Simulation summary

Ni3In [P63/mmc], (0001) surface, 10.4 Å film by DFT (r2SCAN) → total magnetic moment per atom 0.31 μ_B/atom
CaMn4Ge6 [I-42m], (001) surface, 4.4 Å film by HSEsol → total magnetic moment per atom 1.39 μ_B/atom
orthorhombic ThCrS3(0 0 1) surface [Pnma], 8.8 Å film by DFT (PBEsol) (remark: not the ground state) → total magnetic moment per atom 0.64 μ_B/atom
orthorhombic NaCuF3(1 0 0) surface [Pnma], 11.1 Å film by DFT (r2SCAN) (remark: doubtful: two programs disagree under PBEsol) → total magnetic moment per atom 0.20 μ_B/atom
tetragonal IrCoAl2(1 1 0) surface [P4/mmm], 4.1 Å film by DFT (PBEsol) (remark: doubtful) → total magnetic moment per atom 0.19 μ_B/atom
cubic V4SbSe8 [F-43m] by optPBE-vdW → total magnetic moment per atom 0.56 μ_B/atom
cubic Cs2NaTiBr6(1 1 0) surface [Fm-3m], 7.7 Å film by hybrid DFT (HSE06) → total magnetic moment per atom 0.10 μ_B/atom
cubic GdHg [Pm-3m] by hybrid DFT (HSE06) → total magnetic moment per atom 3.90 μ_B/atom